{"formula": "AlAsIn4P4", "sg": "No. 44", "case": "biaxially strained by +1.5% in the (010) plane", "xc": "r2SCAN+D3(BJ)", "strain-induced change in total energy [meV atom⁻¹]": 4.888, "half-trace of the in-plane stress tensor (compression negative) [GPa]": 2.083}
{"formula": "ScPd2Ga", "sg": "P4/mmm", "xc": "r²SCAN", "bulk resistivity × MFP, basal plane [10⁻¹⁶ Ω m²]": 10.81, "(ρλ)_c [10⁻¹⁶ Ω m²]": 11.45}
{"formula": "InSe3Y", "sg": "No. 160", "xc": "rev-vdW-DF2", "incompressibility [GPa]": 34}
{"formula": "AuNbPd", "sg": "No. 67", "xc": "DFT-LDA", "N(E) within ~0.2 eV of E_F [states/eV per atom]": 0.671}
{"formula": "wurtzite-derived Mg2N3Sb", "case": "uniaxially strained by -2.4% along [001]", "xc": "GGA-PBEsol", "calculated minimum direct band gap [eV]": 1.358}
{"formula": "K2NaP", "sg": "No. 216", "xc": "MACE-MPA-0 (machine-learned potential)", "Voigt–Reuss–Hill shear modulus [GPa]": 5.91, "Hill-averaged Young's modulus [GPa]": 16.32, "elastic stiffness constant C11 [GPa]": 29.23, "elastic stiffness constant C12 [GPa]": 19.56, "elastic stiffness constant C44 [GPa]": 6.76, "VRH Poisson's ratio": 0.381}
{"formula": "GeO8Sn3", "sg": "No. 115", "case": "biaxially strained by +1% in the (110) plane", "xc": "N12", "average high-frequency dielectric constant": 4.038, "n_∞ (orientational average)": 2.009}
{"formula": "HfIr6Pt3Zr2", "sg": "No. 12", "xc": "GGA-PBEsol", "longitudinal wave speed c_L in a polycrystal [km/s]": 5.219, "transverse sound velocity v_t of the polycrystalline aggregate [km/s]": 3.005, "Θ_D (elastic) [K]": 399.7}
{"formula": "Ag2CaSe2", "sg": "No. 164", "case": "keeping the SrAg2Se2 lattice", "xc": "r²SCAN", "mean nearest-neighbor separation [Å]": 2.826, "mean Ca-site bond distance (CN = 6) [Å]": 3.054}
{"formula": "AgBa2Mg3", "sg": "No. 166", "xc": "GGA-PBEsol", "elastic stiffness constant C33 [GPa]": 35.50, "elastic stiffness constant C44 [GPa]": 13.81, "free-carrier plasma energy averaged over all directions [eV]": 3.250, "ħω_p,ab [eV]": 3.109, "unscreened plasma frequency along c [eV]": 3.515, "mean ρ_0 × λ over crystal directions [10⁻¹⁶ Ω m²]": 17.47}
{"formula": "Al2GaInP4", "sg": "No. 8", "case": "biaxially strained by -3% in the (001) plane", "xc": "r²SCAN", "distance from indium to the furthest atom in its first coordination sphere [Å]": 2.507, "perpendicular strain ε_⊥ along the (001) normal [%]": 2.462}
{"formula": "BaO6Sr2Zn3", "sg": "No. 5", "xc": "HISS", "calculated energy gap [eV]": 4.66}